Computed values

Calculations on a neutral Si vacancy in ZnMnSiO5 in P-1 (32-atom cell) with r²SCAN (remark: not the ground state; doubtful) yield a total magnetic moment per cell of 8 Bohr magnetons and a largest on-site spin moment of 2.321 Bohr magnetons.
With TASK, we obtain for lead incorporated on the indium sublattice (site 1 of 4) in In<sub>4</sub>Al<sub>3</sub>As<sub>6</sub>Sb in Cm, monoclinic (sublattice concentration 1/12) (remark: doubtful) a total magnetic moment per cell of 0.250 Bohr magnetons and a largest on-site spin moment of 0.026 Bohr magnetons.
Calculations on Sc substituting for Ti (site 2 of 2) in BaTiO3 in C2221 (1 in 6) with r²SCAN-L yield a total magnetic moment per cell of 1 Bohr magnetons and a largest on-site spin moment of 0.394 Bohr magnetons.
With LDA, we obtain for a neutral Zn vacancy in ZnInGeN3 in P21 (36-atom cell) a total magnetic moment per cell of 2 Bohr magnetons and a largest on-site spin moment of 0.714 Bohr magnetons.
Calculations on bismuth incorporated on the tellurium sublattice in K<sub>2</sub>Li<sub>2</sub>SeTe in P4mm, tetragonal (sublattice concentration 1/4) with PBEsol (remark: doubtful) yield a total magnetic moment per cell of 0.333 Bohr magnetons and a largest on-site spin moment of 0.113 Bohr magnetons.
With BLYP, we obtain for oxygen incorporated on the fluorine sublattice in ZnReF<sub>6</sub> in R-3, rhombohedral (x_O = 16.7%) a total magnetic moment per cell of 2 Bohr magnetons and a largest on-site spin moment of 1.464 Bohr magnetons.
Calculations on a neutral strontium vacancy in Sr<sub>2</sub>CrTaO<sub>6</sub> in I4/m, tetragonal (30 atoms per supercell) with r²SCAN (remark: not the ground state) yield a total magnetic moment per cell of 7 Bohr magnetons.
Calculations on rhenium incorporated on the silicon sublattice in CdI2-type silicon disulfide in P-3m1, trigonal (sublattice concentration 1/24) with LDA (remark: doubtful: the moment doesn't fit the electron count, so bands are partly filled on this k-mesh) yield a total magnetic moment per cell of 1.355 Bohr magnetons and a largest on-site spin moment of 0.982 Bohr magnetons.
With PBEsol, we obtain for palladium incorporated on the niobium sublattice in strontium aluminum niobate in Fm-3m, cubic (sublattice concentration 1/4) (remark: doubtful: the moment doesn't fit the electron count, so bands are partly filled on this k-mesh) a total magnetic moment per cell of 0.751 Bohr magnetons and a largest on-site spin moment of 0.137 Bohr magnetons.
Calculations on Mn substituting for Fe in CaFeSbO5 in C2/c (1 in 4) with r²SCAN+rVV10 yield a total magnetic moment per cell of 1 Bohr magnetons and a largest on-site spin moment of 3.829 Bohr magnetons.
With HSE06+D3(BJ), we obtain for arsenic incorporated on the selenium sublattice (next to 1 V and 2 Zr) in ZrVSe<sub>4</sub> in P2/m, monoclinic (x_As = 25%) a total magnetic moment per cell of 0.801 Bohr magnetons and a largest on-site spin moment of 1.222 Bohr magnetons.
With PBEsol, we obtain for manganese incorporated on the zinc sublattice (site 3 of 4) in Cd<sub>3</sub>Zn<sub>4</sub>O<sub>7</sub> in Cm, monoclinic (sublattice concentration 1/12) (remark: doubtful: the moment doesn't fit the electron count, so bands are partly filled on this k-mesh) a total magnetic moment per cell of 4.853 Bohr magnetons and a largest on-site spin moment of 3.819 Bohr magnetons.
With r²SCAN+rVV10, we obtain for mercury incorporated on the indium sublattice in Ag<sub>2</sub>BiInS<sub>4</sub> in Pmn2<sub>1</sub>, orthorhombic (sublattice concentration 1/4) (remark: doubtful: the moment doesn't fit the electron count, so bands are partly filled on this k-mesh) a total magnetic moment per cell of 0.844 Bohr magnetons and a largest on-site spin moment of 0.086 Bohr magnetons.
With PBEsol, we obtain for magnesium incorporated on the silicon sublattice (site 1 of 2) in silica in C2/m, monoclinic (sublattice concentration 1/12) (remark: doubtful: it relaxed to a cell whose proportions differ from the given one's by over 8%) a total magnetic moment per cell of 2 Bohr magnetons and a largest on-site spin moment of 0.314 Bohr magnetons.
With PBEsol, we obtain for nickel incorporated on the germanium sublattice in beta-germanium nitride in P6<sub>3</sub>/m, hexagonal (sublattice concentration 1/18) (remark: doubtful: the cell isn't fully relaxed) a total magnetic moment per cell of 2.041 Bohr magnetons and a largest on-site spin moment of 1.172 Bohr magnetons.
Calculations on zinc incorporated on the boron sublattice (site 1 of 6) in B<sub>8</sub>N<sub>3</sub>P<sub>4</sub>As in Pmm2, orthorhombic (x_Zn = 6.25%) with LDA (remark: doubtful) yield a total magnetic moment per cell of 0.002 Bohr magnetons and a largest on-site spin moment of 0.000 Bohr magnetons.
Calculations on a neutral phosphorus vacancy in Ga<sub>6</sub>P<sub>2</sub>As<sub>3</sub>Sb in Pmm2, orthorhombic (24 atoms per supercell) with mTASK (remark: doubtful) yield a total magnetic moment per cell of 0.111 Bohr magnetons and a largest on-site spin moment of 0.018 Bohr magnetons.
With PBEsol+SOC, we obtain for a neutral barium vacancy (6-fold site) in Ba<sub>3</sub>SrTa<sub>2</sub>O<sub>9</sub> in P6<sub>3</sub>/m, hexagonal (30 atoms per supercell) (remark: doubtful) a total magnetic moment per cell of 1.988 Bohr magnetons.
With PBEsol, we obtain for a neutral bromine-on-mercury antisite defect (site 3 of 3) in Hg<sub>5</sub>O<sub>4</sub>Br<sub>2</sub> in Ibam, orthorhombic (44 atoms per supercell) a total magnetic moment per cell of 0.999 Bohr magnetons and a largest on-site spin moment of 0.211 Bohr magnetons.
With r²SCAN, we obtain for vanadium incorporated on the molybdenum sublattice in thallium molybdate in C2, monoclinic (sublattice concentration 1/4) a total magnetic moment per cell of 1 Bohr magnetons and a largest on-site spin moment of 0.250 Bohr magnetons.
With PBEsol, we obtain for P substituting for Te (site 3 of 3) in MgTe in R3m (1 in 12) (remark: doubtful) a total magnetic moment per cell of 0.371 Bohr magnetons and a largest on-site spin moment of 0.095 Bohr magnetons.
With SOGGA, we obtain for strontium incorporated on the lanthanum sublattice (site 2 of 2) in triclinic La<sub>2</sub>W<sub>2</sub>O<sub>9</sub> (sublattice concentration 1/4) a total magnetic moment per cell of 0.999 Bohr magnetons and a largest on-site spin moment of 0.445 Bohr magnetons.
With rVV10, we obtain for a neutral Mo interstitial in WMoSe4 in P-6m2 (24-atom cell) (remark: doubtful: the moment doesn't fit the electron count, so bands are partly filled on this k-mesh) a total magnetic moment per cell of 0.534 Bohr magnetons and a largest on-site spin moment of 0.248 Bohr magnetons.
Calculations on copper incorporated on the cadmium sublattice (site 4 of 4) in Cd<sub>6</sub>SeTe<sub>5</sub> in R3, rhombohedral (sublattice concentration 1/12) with r²SCAN (remark: doubtful) yield a total magnetic moment per cell of 0.484 Bohr magnetons and a largest on-site spin moment of 0.115 Bohr magnetons.